First-principles data

Task: estimate the ωB97X-D3(BJ) result for the gas-phase conversion of Si(CH₃)₄ to CH₃Si(CH₃)₂SiH₃ via silylation by Si₂H₆ with release of SiH₃CH₃.
Answer: length of the reacting Si–C bond in the first reactant 1.88 Å, MBO of the reacting Si–C bond in reactant 1 1.12, q_Hirshfeld(Si) in the first reactant 0.39 e, Si–Si distance of the second reactant's reacting bond 2.33 Å, Si-Si Mayer bond order (reacting bond, second reactant) 0.95 and net atomic charge of the reacting Si in reactant 2 by Hirshfeld partitioning 0.2 e

Task: estimate the ωB97X-D3(BJ) result for gaseous SiMe3(NCO)⁻ (doublet, anion of: (isocyanato)trimethylsilane) (remark: the ion is at best metastable).
Answer: centre-to-ligand Si–C distance 1.891 Å, Si–N distance 1.697 Å, smallest C–Si–C bond angle 106 °, maximum C-Si-C angle 107 °, minimum bond angle θ(C–Si–N) 108 ° and largest C–Si–N bond angle 114 °

Q: What does ωB97X-D3(BJ) give for the ligand-exchange reaction Si(CH₃)₃(N(CH₃)₂) + AlCl₃ → SiCl(CH₃)₂(N(CH₃)₂) + Al(CH₃)Cl₂ in the gas phase?
A: The length of the reacting Si–C bond in the first reactant is 1.87 Å, the MBO of the reacting Si–C bond in reactant 1 is 1.13, the q_Hirshfeld(Si) in the first reactant is 0.41 e, the bond distance d(Al–Cl) (reactant 2, reacting bond) is 2.07 Å, the Mayer bond order in reactant 2 of the Al–Cl bond involved in the reaction is 1.27 and the Hirshfeld charge of the aluminum atom in the second reactant is 0.54 e.

Task: estimate the ωB97X-D3(BJ) result for the gas-phase formation of SiHCl(CH₃)₂ and SiH₂ClCH₃ from SiH(CH₃)₃ and SiH₂Cl₂ via ligand exchange.
Answer: length of the reacting Si–C bond in the first reactant 1.87 Å, MBO of the reacting Si–C bond in reactant 1 1.11, q_Hirshfeld(Si) in the first reactant 0.36 e, bond distance d(Si–Cl) (reactant 2, reacting bond) 2.04 Å, Mayer bond order in reactant 2 of the Si–Cl bond involved in the reaction 1.18 and Hirshfeld charge of the silicon atom in the second reactant 0.35 e